Simulation summary

r2SCAN predicts that polar orthorhombic (Pca21) ZrO2 with Lu on 6.25% of the cation sites and Ta on 6.25% of the cation sites (unstressed, a single quasi-random Zr28Lu2Ta2O64 supercell, uniform P reversal in which polar and spacer layers trade places) (remark: not checked against measurements; another path to the same state is lower) has a ferroelectric switching barrier of 67.8 meV per formula unit.
r2SCAN gives Gd-doped wurtzite GaN with Gd on 8.33% of cation sites ((0001) thin film, in-plane biaxial strain +1%, one Ga44Gd4N48 quasirandom supercell, homogeneous ferroelectric switching along the path through the planar h-BN-like configuration) (remark: not checked against measurements) a ferroelectric switching barrier of 463.3 meV per formula unit and an energy of the switched state relative to the initial state, with the dopant sites unchanged of 0.5 meV per formula unit.
PBEsol predicts that polar orthorhombic (Pca21) ZrO2 with Pb on 6.25% of the cation sites and compensating vacancies on 3.12% of the O sites (stress-free, one quasi-random Zr30Pb2O62 cell, uniform polarization reversal with oxygen crossing the cation planes, through Pbcm) (remark: not checked against measurements) has a ferroelectric switching barrier of 118.5 meV per formula unit, an energy of the switched state relative to the initial state, with the dopant sites unchanged of 0.1 meV per formula unit and a P_s = ΔP/2 along the c axis of 62.9 μC/cm².
PBEsol gives wurtzite AlN co-doped with Zn (8.33% of cation sites) and Si (8.33% of cation sites) ((0001) film, biaxial strain ε = +3%, one Al40Zn4Si4N48 quasirandom cell, lowest-lying unconstrained +P to −P path found, 48 f.u.) (remark: not checked against measurements) a ferroelectric switching barrier of 73.9 meV per formula unit.